Q: What does r2SCANh give for rhombohedral AgScS2 in R-3m, no. 166?
A: The calculated lowest direct bandgap is 2.82 eV, the D_calc is 4.63 g/cc and the energy above the lowest-energy combination of other phases is 26 meV/atom.

Q: What does hybrid DFT (HSE06) give for trigonal Ni2PtO6 in P-31m, no. 162?
A: The calculated lowest direct bandgap is 2.39 eV.

Q: What does hybrid DFT (HSE06) give for AgTeO3 in P21/m?
A: The calculated lowest direct bandgap is 3.08 eV, the D_calc is 6.71 g/cc and the energy above the lowest-energy combination of other phases is 17 meV/atom.

Q: What does hybrid DFT (HSE06) give for alpha-BiB3O6?
A: The calculated lowest direct bandgap is 5.81 eV, the D_calc is 4.73 g/cc and the energy above the lowest-energy combination of other phases is -7 meV/atom.
In the lab, it shows a density of 5.033 g/cm³ (α, single crystal).

Task: estimate the hybrid DFT (HSE06) result for monoclinic MnFeSe2 in Cm, no. 8.
Answer: calculated lowest direct bandgap 2.89 eV

Q: What does hybrid DFT (HSE06) give for AgIO4 in I-42m?
A: The calculated lowest direct bandgap is 2.30 eV.

Task: estimate the hybrid DFT (HSE06) result for rhombohedral K4BaS3 in R-3m, no. 166.
Answer: calculated lowest direct bandgap 3.54 eV

Task: estimate the hybrid DFT (HSE06) result for orthorhombic RbInH2 in Pmma, no. 51.
Answer: calculated lowest direct bandgap 1.33 eV